rhombohedral CO2 (space group R-3m) by r²SCAN+rVV10 -> net spin moment 0.00 Bohr magnetons per atom
orthorhombic SrTaCu2As3 (space group Pnma) by r²SCAN+rVV10 -> net spin moment 0.00 Bohr magnetons per atom
orthorhombic Lu3Fe2Si3 (space group Cmcm) by DFT (r2SCAN) -> net spin moment 0.00 Bohr magnetons per atom
rhombohedral BiSnTe3 (space group R-3) by r²SCAN+rVV10 -> net spin moment 0.00 Bohr magnetons per atom
monoclinic TaPd2Ge3 (space group P21/m) by DFT (r2SCAN) -> net spin moment 0.00 Bohr magnetons per atom
SrIrO4 (space group P-1) by DFT (r2SCAN) -> net spin moment 0.00 Bohr magnetons per atom
3C-AlN by DFT (r2SCAN) -> net spin moment 0.00 Bohr magnetons per atom
orthorhombic RbAlSiTe4 (space group I222) by DFT (r2SCAN) -> net spin moment 0.00 Bohr magnetons per atom
monoclinic GdNi3O6 (space group C2/m) by r²SCAN+U (remark: the magnetic order is undecided) -> net spin moment 0.00 Bohr magnetons per atom
tetragonal K2CuTiO4 (space group P-4n2) by r²SCAN+rVV10 (remark: the magnetic order is undecided) -> net spin moment 0.12 Bohr magnetons per atom
rhombohedral Bi2CoSnO6 (space group R3) by r²SCAN+U+rVV10 -> net spin moment 0.00 Bohr magnetons per atom
LiNiO2 (space group C2/m) by r²SCAN+U -> net spin moment 0.00 Bohr magnetons per atom
BaSr2Tc2O7 (space group I4/mmm) by hybrid DFT (HSE06) -> net spin moment 0.00 Bohr magnetons per atom
V3Mn4Ga (space group R-3m) by DFT (r2SCAN) -> net spin moment 0.61 Bohr magnetons per atom
orthorhombic CuZnO2 (space group Pnnm) by r²SCAN+U -> net spin moment 0.00 Bohr magnetons per atom
orthorhombic Sc6MnNi (space group Imm2) by DFT (r2SCAN) -> net spin moment 0.31 Bohr magnetons per atom